DFT results

When Ti2Pd3 in #63 is calculated with r2SCAN, the rms Fermi velocity √⟨v_F²⟩ is 0.29 ×10⁶ m/s, the logarithmic average phonon frequency ω_log is 12 meV, the α²F(ω)/ω-weighted RMS phonon energy is 16 meV, the electron-phonon coupling constant λ times mean square phonon energy is 110 meV², the λ-weighted median phonon energy is 11 meV and the highest phonon energy ħω_max is 36 meV.

We ran HSE06 with spin–orbit coupling on BiInTe in #62 and found that its 300 K intrinsic carrier concentration is 7.8e+15 cm^-3, its 600 K intrinsic carrier concentration is 9.7e+17 cm^-3 and its 900 K intrinsic carrier concentration is 6.9e+18 cm^-3.